AgInTe2 in R3m, (11-20) surface, 4.7 Å film / DFT (PBE) / calculated smallest direct gap 1.464 eV [experimental value: bulk AgInTe2 (I-42d): smallest direct gap 1.12 eV (300 K, absorption)]
CsCNS, slab cut parallel to the (100) plane, about 8 Å thick, with oxygen in place of the outermost sulfur / HSE06@PBE / calculated smallest direct gap 5.209 eV
In4TeSeS2 in Cm, monoclinic, atomically thin sheet, 1 layer thick / r2SCAN+D4 / calculated smallest direct gap 1.831 eV
tetragonal tungsten trioxide in P4/ncc, tetragonal, (100) facet, 13.1 Å slab / r2SCAN+rVV10 / calculated smallest direct gap 1.455 eV [experimental value: bulk WO3 (P21/c): smallest direct gap 3.5 eV (direct optical gap, photoelectrochemical)]
stannite copper cadmium germanium selenide in I-42m, tetragonal, (100) facet, 14.3 Å slab / hybrid DFT (HSE06) / calculated smallest direct gap 1.466 eV [experimental value: bulk Cu2CdGeSe4 (α, stannite type, I-42m): band gap 1.2 eV]
AgTlTe in Pnma, orthorhombic, (010) facet, 4.8 Å slab / DFT (LDA) / calculated smallest direct gap 0.466 eV
MgPbSSe in R3m, rhombohedral, (11-20) facet, 6.1 Å slab / hybrid DFT (HSE06) / calculated smallest direct gap 1.447 eV
collapsed tetragonal CaFe2As2 in I4/mmm, (101) surface, 3.7 Å film / DFT (PBE) (remark: doubtful) / calculated smallest direct gap 0.335 eV